Calculated properties

According to LAK + Boltzmann transport with a constant relaxation time, Sc3P2 (space group Pnma, orthorhombic) (r2SCAN structure, axes b < a < c) (remark: the same calculation in r2SCAN missed its lab check on Hall coefficients for a constant mean free path; the mean Hall coefficient's sign depends on the scattering that is assumed; so anisotropic that a polycrystal's value can lie far from the mean) has an ordinary Hall coefficient R0 at 295 K in a weak field parallel to a (negative for electron-like carriers) of -0.487 ×10⁻¹⁰ m³/C, an ordinary Hall effect (OHE) coefficient in a weak b-axis magnetic field at 295 K (negative for electrons) of 5.74 ×10⁻¹⁰ m³/C, a weak-field ordinary Hall constant at 295 K for a c-axis field (positive if hole-like) of -1.30 ×10⁻¹⁰ m³/C and an orientation-averaged normal Hall coefficient at 295 K (low field, negative for n-type conduction) of 1.32 ×10⁻¹⁰ m³/C. At the PBEsol + Boltzmann transport with a constant mean free path level, Ca5Pt2 (space group C2/c) (r2SCAN structure, axes b < c < a) (remark: the same calculation in r2SCAN missed its lab check) shows an orientation-averaged normal Hall coefficient at 295 K (low field, negative for n-type conduction) of -4.75 ×10⁻¹⁰ m³/C. At the PBEsol + Boltzmann transport with a constant relaxation time level, SrGa2H2 (space group P-3m1, trigonal) (r2SCAN structure) (remark: the same calculation in r2SCAN missed its lab check on Hall coefficients for a constant mean free path; the mean Hall coefficient's sign depends on the scattering that is assumed) shows an ordinary Hall coefficient R0 at 295 K in a weak field parallel to a (negative for electron-like carriers) of -41.9 ×10⁻¹⁰ m³/C, a weak-field ordinary Hall constant at 295 K for a c-axis field (positive if hole-like) of 167 ×10⁻¹⁰ m³/C and an orientation-averaged normal Hall coefficient at 295 K (low field, negative for n-type conduction) of 27.8 ×10⁻¹⁰ m³/C. At the HSE06 + Boltzmann transport with a constant relaxation time level, Bi2Ta3S6 (space group P63/mcm) (r2SCAN structure) (remark: the same calculation in r2SCAN missed its lab check on Hall coefficients for a constant mean free path) shows an ordinary Hall coefficient R0 at 295 K in a weak field parallel to a (negative for electron-like carriers) of 11.1 ×10⁻¹⁰ m³/C, a weak-field ordinary Hall constant at 295 K for a c-axis field (positive if hole-like) of 43.2 ×10⁻¹⁰ m³/C and an orientation-averaged normal Hall coefficient at 295 K (low field, negative for n-type conduction) of 21.8 ×10⁻¹⁰ m³/C.